First-principles data

With r2SCAN, we obtain for Al2IrSc(001) (space group Cmcm, #63) (3.5 Å film) a theoretical energy gap of 0.00 eV.

Calculations on GaMg2N4P (space group Pmn21, #31) with LDA (remark: doubtful: it includes the strain energy of another functional's geometry) yield a formation energy per atom of -1.08 eV/atom.

With PBEsol, we obtain for tin at the phosphorus position (site 5 of 6) in BGa4InP6 (space group P3m1, #156) (1 in 24) a theoretical HOMO-LUMO gap of 0.000 eV.

With MACE-MPA-0 (machine-learned potential), we obtain for LuS4Sc5Se4 (space group P-1, #2) a transverse wave speed cT in a polycrystalline solid of 2.988 km/s and a ΘD (elastic) of 351.6 K.

With PBEsol, we obtain for Ag4GeS6Si (space group P21, #4) a volume per atom of 20.8 Å³/atom.

With r2SCAN, we obtain for selenium at the sulfur position in AgCo2S4 (space group I41/amd, #141) (1 in 16) a substitutional energy of 0.28 eV.

Calculations on Ge2Pt3SiTi3 (space group Imm2, #44) with WC (remark: doubtful: it includes the strain energy of another functional's geometry) yield a formation energy per atom of -0.90 eV/atom.

Calculations on a neutral C vacancy (next to 6 Ta) in V2HfTa2C5 (space group R3m) (40-atom cell) with r2SCAN yield a mean outward relaxation of the nearest neighbours around the defect of 0.029 Å and a max. displacement of host atoms of 0.124 Å.

With vdW-DF2, we obtain for LuPtSn(10-10) (space group P-62m, #189) (12.8 Å film) a mean density of states in a window of roughly ±0.2 eV centred on EF of 0.567 states/eV per atom.

Calculations on the neutral carbon interstitial in N2Y3 (space group R-3m, #166) (35-atom cell) with r2SCAN yield a mean density of states in a window of roughly ±0.4 eV centred on EF of 0.490 states/eV per atom.

With optPBE-vdW, we obtain for IrNi4(101) (space group I4/m, #87) (9.0 Å film) a mean density of states in a window of roughly ±0.2 eV centred on EF of 1.855 states/eV per atom, an electron spin polarization in an energy window around EF of -16.28 % and a largest on-site spin moment of 0.425 μ_B.

Calculations on GaScY (space group P4/nmm, #129) with HSE06 yield a theoretical energy gap of 0.00 eV.

With r2SCAN+D4, we obtain for a neutral aluminum-on-arsenic antisite (site 3 of 5) in ordered In0.4Al0.6As (space group Cm, #8) (30-atom cell) (remark: doubtful: the moment doesn't fit the electron count, so bands are partly filled on this k-mesh) a M_tot per cell of 0.900 μ_B and a largest on-site spin moment of 0.163 μ_B.

Calculations on oxygen at the nitrogen position (site 3 of 3) in Ga8N3P3Sb2 (space group P1, #1) (1 in 6) with r2SCAN yield a mean density of states in a window of roughly ±0.4 eV centred on EF of 0.100 states/eV per atom.

With WC, we obtain for neutral interstitial copper in Ag2CuNiO4 (space group P2/m, #10) (32-atom cell, from the pure elements) (remark: doubtful: it includes the strain energy of another functional's geometry) a formation energy E_f of 0.58 eV.

With PBEsol, we obtain for a neutral vacancy on the tin sublattice in AuPd2Sn (space group P4/mmm, #123) (32-atom cell) a mean density of states in a window of roughly ±0.4 eV centred on EF of 0.385 states/eV per atom.